Simulation summary

tetragonal ZnCdCu4Ge2S8 (space group P-42m) | HSE06 with spin-orbit coupling where it matters, averaged at 300 K, over all directions | HSE06 mean hole effective mass mh*: 0.84 m_e
Sr4GeAs4 (space group P-43n), (110) surface | r²SCAN+rVV10 | E_surf: 1.04 J m-2
triclinic SnKO2 (space group P-1) | HSE06 hybrid DFT | computed band-gap energy: 3.62 eV
Ba2ZnSi2O7 (space group C2/c), (010) surface | r²SCAN+rVV10 | ionization potential (semilocal DFT): 3.94 eV | EA (semi-local DFT): -0.81 eV